| crystal | symmetry | system | theory | calculated band gap [eV] | expt. |
|---|---|---|---|---|---|
| SrSnO3(110) | Cmcm | thickness t = 6.1 Å | HSE06 | 3.46 | bulk SrSnO3 (Pnma): band gap 4.16 eV |
| CuAuAl2Se4 | I-4 | - | GW (G₀W₀@HSE06) | 1.90 | - |
| CsCuS(100) | Cmcm | thickness t = 5.3 Å | optPBE-vdW | 0.89 | - |
| SrCd2Ge2(100) | I4/mmm | thickness t = 8.9 Å | r2SCAN+SOC | 0.00 | - |
| In2AlGa2P4As | Cm | - | HSE06 | 1.91 | - |
| Na3Tl2Br5 | C2/m | - | HSE06 | 4.34 | - |
| BaSrHgBi2 | Cmc2_1 | - | PBEsol | 0.00 | - |
| KBa2BiO | C2/m | - | r2SCAN | 0.54 | - |